Calculated properties

1. Sc3AsTe in P2_1/m, (010) face, slab thickness = 3.9 Å: r²SCAN surface energy per unit area 1.0 J/m2
2. bcc iron in Im-3m, Ge_Fe center, 1/32 substitution: LDA D(E) averaged from about 0.4 eV below to about 0.4 eV above E_F 0.996 states/eV per atom, spin polarisation in the vicinity of the Fermi level 24.52 %, total spin magnetic moment of the cell 63.48 Bohr magnetons, largest single-site spin moment (m_max) 2.107 Bohr magnetons
3. Ga3AlP2As2 in Pm: WC calculated largest spacing between adjacent energy levels near the Fermi level 1.284 eV, calculated HOMO-LUMO energy gap ΔE_HL 1.284 eV
4. hexagonal gadox: HSE06 total magnetic moment per atom 2.8 μB per atom
5. Cu6Zn in R-3, (10-11) face, slab thickness = 4.2 Å: r²SCAN surface energy per unit area 1.9 J/m2
6. VAu3 in P4/nmm, (101) face, slab thickness = 9.1 Å: r2SCAN+SOC (remark: doubtful: it includes the strain energy of another functional's geometry) surface energy per unit area 1.3 J/m2
7. chalcopyrite GaAs0.5Sb0.5, (110) face, slab thickness = 6.3 Å: PBEsol surface energy per unit area 0.6 J/m2
8. V5W4 in P-3m1, Nb_W center (next to 8 V), 1/16 substitution: HSE06 substitution energy E_sub 0.3 eV
9. La3Ag2Al7 in R-3m, V_La^{0} center (20-fold site), 48-atom simulation cell: AM05 D(E) averaged from about 0.4 eV below to about 0.4 eV above E_F 0.455 states/eV per atom
10. Y4PdCu2Zn in R-3m, (11-20) face, slab thickness = 9.8 Å: r²SCAN nearest-neighbor distance averaged over all atoms 2.841 Å, film thickness measured between the outermost atomic centers 7.563 Å, closest atom–atom distance 2.782 Å
11. ordered TaAs0.4P0.6 in P-6m2, Ge_As center, 1/6 substitution: rev-vdW-DF2 D(E) averaged from about 0.4 eV below to about 0.4 eV above E_F 0.340 states/eV per atom
12. MgCd3S3Se in P3m1, V_S^{0} center (site 1 of 3), 32-atom simulation cell, with respect to the elemental phases: PET-OMat-S (machine-learned potential) formation energy E_f 3.5 eV
13. reidite (zirconium orthosilicate) in I4_1/a, C_Si center, 1/4 substitution: HSE06 a-axis lattice constant 4.660 Å, lattice constant c 10.48 Å, doped-site bond distance d_avg, averaged over the 4 nearest neighbours 1.424 Å, per-atom volume change ΔV/V_0 -3.076 %
14. ZrTi2SiO8 in Cmmm, (100) surface, 9.5 Å film: rigid-ion Morse (force field) surface energy per unit area 1.7 J/m2
15. β-Ge3N4 in P63/m, Se substituting for Ge, 1 in 18: HSE06 a-axis lattice constant 7.968 Å, lattice constant c 3.119 Å, doped-site bond distance d_avg, averaged over the 4 nearest neighbours 1.965 Å, per-atom volume change ΔV/V_0 0.650 %
16. HfPtTe4 in P-3m1, V_Pt^{0} center, 24-atom simulation cell: MVS D(E) averaged from about 0.4 eV below to about 0.4 eV above E_F 0.240 states/eV per atom